Computed values

compound & symmetry & system & functional & remark & result \\
\hline
orthorhombic La$_2$Pd$_2$RhSn$_3$Y & Amm2 & - & BEEF-vdW & - & calculated bandgap energy 0.0 eV \\
tetragonal Ir$_9$Nb$_2$Rh & P4/mmm & neutral Ir monovacancy (site 4 of 4), 48-atom host supercell & r2SCAN & - & density of states within about 0.4 eV of the Fermi energy 0.772 states/eV per atom \\
trigonal N$_2$OTi$_6$ & P$\bar{3}$1m & neutral native Ti interstitial, 27-atom supercell, referenced to the pure elements & LDA & doubtful: it includes the strain energy of another functional's geometry & E$_f$ 3.9 eV \\
eulytine (bismuth orthosilicate) & - & Li dopant on a Bi site, 1 out of 8 & r2SCAN & - & a-axis length 10.25 Å; average distance from the dopant site to its 3 nearest neighbors 2.027 Å; change in average atomic volume -1.801 % \\
monoclinic AuCaGaIn (100) & C2/m & 5.2 Å thick film & HSE06 & - & density of states within about 0.2 eV of the Fermi energy 0.445 states/eV per atom \\
trigonal NbS$_6$Se$_2$W$_3$ & P3m1 & neutral W monovacancy (site 3 of 3), 48-atom supercell, referenced to the pure elements & r2SCAN-L & doubtful: it includes the strain energy of another functional's geometry & E$_f$ 5.0 eV \\
tetragonal CaCuRuSi$_2$ (100) & I$\bar{4}$m2 & 8.0 Å thick film & N12 & doubtful: it includes the strain energy of another functional's geometry & surface energy γ 1.7 J m-2 \\
rhombohedral Co$_4$CuNi & R3 & - & HSE06 & doubtful: the cell isn't fully relaxed & density of states within about 0.4 eV of the Fermi energy 0.294 states/eV per atom; spin polarization near the Fermi level -16.54 %; largest local magnetic moment (spin contribution) 2.179 μB \\
Re2SSeTe2 & - & As-for-S substitution (As_S) in a sheet, 1 in every 6 substituted & PBEsol & doubtful: the cell isn't fully relaxed & substitutional energy 1.4 eV \\
trigonal PbPd$_9$Sn$_2$ & P$\bar{3}$m1 & - & MACE-MPA-0 (machine-learned potential) & - & Hill-averaged shear modulus G$_H$ 53.19 GPa; E$_{Hill}$ 142.1 GPa; max. Γ phonon freq. (computed cell) 181.3 cm-1; enthalpy of mixing ΔH$_{mix}$ from the Pm$\bar{3}$m end members Pd$_3$Sn and Pd$_3$Pb -0.243 meV/atom; isotropic Poisson ratio (VRH) 0.336; longitudinal acoustic velocity (polycrystalline average) 4.341 km/s \\
tetragonal O$_2$Sc$_4$Sn$_3$Y$_2$ (101) & I4/mmm & 4.3 Å thick film & r2SCAN+D3(BJ) & - & surface energy γ 1.4 J m-2 \\
hexagonal AsP$_2$Ta$_3$ & P$\bar{6}$m2 & - & HSE06 & - & calculated bandgap energy 0.0 eV \\